Cd5Pb3Te8 (cadmium lead telluride) (#8) by PET-OMAD-S (machine-learned potential) => formation energy -0.30 eV/atom
Ti6AlSiC4 (P-6m2), at 4 GPa by PBE => volume 12.1 Å³/atom
selenium (#12) by MS2 (remark: doubtful) => density of states within about 0.2 eV of the Fermi level 0.063 states/eV per atom
ordered CaZr0.5Ti0.5O3 (#99) by PBE (remark: doubtful: it includes the strain energy of another functional's geometry) => energy relative to the P4/mmm structure -60.05 meV/atom